Simulation summary

| Formula | Symmetry | Functional | Result |
|---|---|---|---|
| YZnInSe3 | #63 | r2SCAN+rVV10 | electron m* (∥ a) 0.37 m₀; electron mass parallel to the b-axis 0.81 m₀; c-axis electron effective mass 1.6 m₀ |
| La3NdO4Se3 | #38 | r2SCAN meta-GGA | electron m* (∥ a) 0.11 m₀; electron mass parallel to the b-axis 2.3 m₀; c-axis electron effective mass 3.5 m₀ |
| Y4N2S3 | C2/c | r2SCAN meta-GGA | effective mass of electrons at an angle of 7° to the normal of the (100) plane 0.79 m₀; electron mass parallel to the b-axis 1.6 m₀; electron effective mass me* at 7° from c 7.7 m₀ |
| SrCaPbCl6 | #102 | r2SCAN+rVV10 | ab-plane effective electron mass 3.2 m₀; c-axis electron effective mass 25 m₀ |
| Rb2ZrO3 | #63 | r2SCAN meta-GGA | electron m* (∥ a) 0.47 m₀; c-axis electron effective mass 0.47 m₀; electron mass parallel to the b-axis 0.49 m₀ |
| Rb3Mg2HgCl9 | #164 | r2SCAN+rVV10 | ab-plane effective electron mass 0.38 m₀; c-axis electron effective mass 0.51 m₀ |
| Cs4P2Se9 | #15 | r2SCAN+rVV10 | electron mass parallel to the b-axis 1.3 m₀; effective electron mass at 11° to the [10−1] direction 2.5 m₀; effective electron mass at 25° to the [101] direction 4.6 m₀ |
| RbZn4AsP2 | #123 | r2SCAN meta-GGA | ab-plane effective electron mass 0.16 m₀; c-axis electron effective mass 14 m₀ |
| CdThBr6 | #148 | r2SCAN+rVV10 | ab-plane effective electron mass 1.7 m₀; c-axis electron effective mass 1.2 m₀ |
| Sr2OTe | #63 | r2SCAN+rVV10 | c-axis electron effective mass 0.25 m₀; electron mass parallel to the b-axis 0.49 m₀; electron m* (∥ a) 0.66 m₀ |
| Ba2LaFe3O9 | #164 | r2SCAN+U | ab-plane effective electron mass 0.21 m₀; c-axis electron effective mass 17 m₀ |
| C12H10Cl2N2S2 | P21/c | r2SCAN+rVV10 | effective mass of electrons at an angle of 2° to the normal of the (100) plane 2.0 m₀; electron mass parallel to the b-axis 2.6 m₀; electron effective mass me* at 2° from c 18 m₀ |
| CsLiScBr5 | #15 | r2SCAN+rVV10 | c-axis electron effective mass 1.1 m₀; effective mass of electrons normal to the (100) plane 15 m₀; electron mass parallel to the b-axis 37 m₀ |
| K2PbTeO6 | R3 | r2SCAN meta-GGA | ab-plane effective electron mass 0.42 m₀; c-axis electron effective mass 0.96 m₀ |
| Na2In2TeS3 | #5 | r2SCAN+rVV10 | electron effective mass me* at 14° from c 0.30 m₀; effective mass of electrons in the plane perpendicular to that direction 0.27 m₀ |
| MnGeO2 | #4 | r2SCAN+U+rVV10 | me* at 2° from a 0.32 m₀; electron effective mass at 2° from the normal to the ab plane 2.3 m₀; electron mass parallel to the b-axis 2.5 m₀ |
| HgIn4I2Br2 | C2/m | r2SCAN+rVV10 | electron effective mass me* at 22° from c 0.21 m₀; electron mass parallel to the b-axis 0.61 m₀; effective electron mass at 17° to the [101] direction 1.6 m₀ |
| B6H10 | #36 | r2SCAN+rVV10 | electron mass parallel to the b-axis 0.81 m₀; electron m* (∥ a) 2.3 m₀; c-axis electron effective mass 2.6 m₀ |
| dittmarite-type KMnPO4·H2O | - | r2SCAN+U | electron m* (∥ a) 0.47 m₀; c-axis electron effective mass 0.47 m₀; electron mass parallel to the b-axis 0.51 m₀ |
| Sr2SnO4 | #138 | r2SCAN meta-GGA | ab-plane effective electron mass 0.37 m₀; c-axis electron effective mass 0.51 m₀ |
| MgOsF6 | #148 | r2SCAN meta-GGA | ab-plane effective electron mass 18 m₀; c-axis electron effective mass 28 m₀ |
| C14H18Cl2N2PdS2 | P21/c | r2SCAN+rVV10 | electron mass parallel to the b-axis 4.1 m₀ |
| RbKCaH4 | #107 | r2SCAN meta-GGA | ab-plane effective electron mass 0.60 m₀; c-axis electron effective mass 9.5 m₀ |
| Tl2TiCl2F4 | #12 | r2SCAN meta-GGA | electron m* (∥ a) 7.7 m₀; electron mass parallel to the b-axis 17 m₀ |